DFT results

When a surface Zn atom (bonded to 2 F and 2 O, and to F of the adsorbate; 1.3 Å below the adsorbate-free surface's top heavy atom) beside reacted XeF2 (split into FXe (on O) and F (on Zn)) on ZnO(10-10) (wurtzite), fluorinated, 11.9 F per square nanometre (areal coverage of 0.75 per square nanometer) is calculated with PBEsol ΔSCF on r²SCAN+rVV10 geometries (remark: its lab check passed, but had no case like this; the surface is metastable, as it has a lower form; other products may be lower), the Zn 2p3/2 binding energy shift relative to the substrate peak is 0.56 eV.